Compound, System, Method, Remark, Result
yttrium aluminum garnet (Y3Al5O12), B interstitial, DD-RSH-CAM, a lower state may be missing; a further charge may be stable; this method missed its lab check, highest stable charge state 3 e; lowest charge state that is stable -1 e
gas-phase ion-pair formation e⁻ + InH(OMe)2 → InH(OMe)⁻ + OCH3⁺ (rearranged) + e⁻, -, PBE0-D3(BJ)//ωB97X-D3(BJ), not checked against measurements, thermochemical reaction threshold ΔE(0 K) 8.49 eV
F⁻-induced Si–N bond scission in Si(OH)2F-NHSiH3 (a cluster representing silicon nitride) in water, "3 further explicit waters, etchant at 1 mol/L, associative path", ωB97M-V/C-PCM//B3LYP-D4, this method missed its lab check; the change with temperature is unreliable; ωB97M-V's Si-N barriers are far below those from measured etch rates, log10 of the reaction rate per bond in 1/s from the Eyring equation at 80 °C with 1 M etchant 3.2
the aqueous equilibrium [Ga(NH3)(H2O)5]³⁺ + NH3 ⇌ [Ga(NH3)2(H2O)4]³⁺ + H2O, -, PBE0-D3(BJ)/SMD//B3LYP-D4 with no outer waters, the same calculation in ωB97M-V/SMD missed its lab check; the method's mean absolute error on like measurements is 8.8 log units, base-10 logarithm of the binding constant K at 25 °C 8.4